crystal & space group & case & functional & result \\
\hline
AlSc3O & Pm-3m, No. 221 & - & r²SCAN & average DOS within approximately ±0.4 eV of the Fermi level 0.653 states/eV per atom \\
RbNaSe & P4/nmm & (100) surface, 12.0 Å film & GGA-PBEsol & valence band maximum below the vacuum level 3.77 eV \\